DFT results

According to r2SCAN+rVV10, perovskite KTaO₃:Na (2 Na_K per 8 f.u.) (single SQS, relaxed to zero stress) (remark: not checked against measurements) has a ΔE vs. 0.75 KTaO₃ (perovskite) + 0.25 NaTaO₃ (perovskite) of 42.2 meV per formula unit.